Calculated properties

PBE run on HfCu2Al (P4mm) finished: elastic constant C13 = 105.7 GPa, elastic constant C33 = 160.1 GPa, elastic constant C44 = 75.30 GPa, ν_VRH = 0.332
PBE run on Al3SbPAs (P3m1) finished: elastic constant C13 = 32.06 GPa, elastic constant C33 = 130.3 GPa, elastic constant C44 = 32.28 GPa, ν_VRH = 0.256, empirically estimated Vickers hardness = 5.578 GPa, polycrystalline P-wave velocity = 5.702 km/s
PBE run on Zn2SeTe (P3m1) finished: elastic constant C13 = 26.69 GPa, elastic constant C33 = 99.26 GPa, elastic constant C44 = 20.02 GPa, ν_VRH = 0.291, polycrystalline P-wave velocity = 3.909 km/s, transverse sound velocity vt of the polycrystalline aggregate = 2.124 km/s
PBEsol run on Zn2SSe (R-3m) finished: elastic constant C13 = 59.82 GPa, elastic constant C33 = 152.9 GPa, elastic constant C44 = 45.12 GPa, ν_VRH = 0.295, polycrystalline P-wave velocity = 5.017 km/s, transverse sound velocity vt of the polycrystalline aggregate = 2.706 km/s
PBEsol run on Al5P4As (I-4) finished: elastic constant C13 = 63.90 GPa, elastic constant C33 = 123.8 GPa, elastic constant C44 = 57.93 GPa
PBEsol+U run on CuInS2 (P6_3/mmc) finished: elastic constant C13 = 52.43 GPa, elastic constant C33 = 219.1 GPa, elastic constant C44 = 0.45 GPa, ν_VRH = 0.423
r2SCAN+rVV10 run on W3MoO8 (P-6m2) finished: elastic constant C13 = 13.40 GPa, elastic constant C33 = 62.72 GPa, elastic constant C44 = 13.81 GPa
revPBE run on YIn2N3 (P-3m1) finished: elastic constant C13 = 70.10 GPa, elastic constant C33 = 279.6 GPa, elastic constant C44 = 69.02 GPa, ν_VRH = 0.262, polycrystalline P-wave velocity = 5.948 km/s, transverse sound velocity vt of the polycrystalline aggregate = 3.379 km/s